{"formula": "rhombohedral MnNi", "sg": "#166", "xc": "SevenNet-l3i5 (machine-learned potential)", "ΔHf [eV atom⁻¹]": 0.1}
{"formula": "trigonal KLiS2", "sg": "#156", "xc": "DFT-PBE", "remark": "doubtful: it includes the strain energy of another functional's geometry", "ΔHf [eV atom⁻¹]": -0.8}
{"formula": "monoclinic O7ScSi2Y", "sg": "#15", "case": "C2 order with 33% unlike pairs", "xc": "DFT (r2SCAN)", "remark": "doubtful: it includes the strain energy of another functional's geometry", "ΔHf [eV atom⁻¹]": -3.5}
{"formula": "tetragonal GeO2Sn", "sg": "#129", "xc": "MACE-MPA-0 (machine-learned potential)", "remark": "doubtful: it includes the strain energy of another functional's geometry", "ΔHf [eV atom⁻¹]": -1.2}
{"formula": "tetragonal AsINaP", "sg": "#99", "xc": "DFT-PBEsol", "ΔHf [eV atom⁻¹]": -0.2}
{"formula": "hexagonal ErNi6Si6", "sg": "#191", "xc": "DFT-PBE", "ΔHf [eV atom⁻¹]": -0.5}
{"formula": "ZrGeO4", "sg": "P4/nbm", "xc": "DFT-PBE", "ΔHf [eV atom⁻¹]": -2.5}
{"formula": "CsLaSn2O6", "sg": "I-42m", "xc": "DFT-PBE", "ΔHf [eV atom⁻¹]": -1.8}
{"formula": "orthorhombic GaInSe2", "sg": "#23", "xc": "SevenNet-0 (machine-learned potential)", "ΔHf [eV atom⁻¹]": -0.4}
{"formula": "orthorhombic AlIn2Sb3", "sg": "#44", "xc": "DFT (r2SCAN)", "ΔHf [eV atom⁻¹]": -0.2}
{"formula": "monoclinic AsNb3P2", "sg": "#8", "case": "Cm order with 25% unlike pairs", "xc": "DFT-PBEsol", "ΔHf [eV atom⁻¹]": -1.0}
{"formula": "Pb2Hg2SeSTe2", "sg": "Pmm2", "xc": "SevenNet-0 (machine-learned potential)", "ΔHf [eV atom⁻¹]": -0.3}